Computed values

Compound	Symmetry	Case	Method	Remark	Result
Y2Ir4GeSi3	P-4m2	neutral Si interstitial, 30-atom cell, from the pure elements	LDA	doubtful: it includes the strain energy of another functional's geometry	ΔE_f 1.5 eV
O1-NiO2	P-3m1	Ga substituting for Ni, 1 in 9	HSE06+D3(BJ)	-	calculated maximum gap around the Fermi energy 1.834 eV; calculated occupied-unoccupied gap 0.000 eV; total magnetic moment per cell 1 μB; maximum spin magnetic moment on a single atom 0.180 μB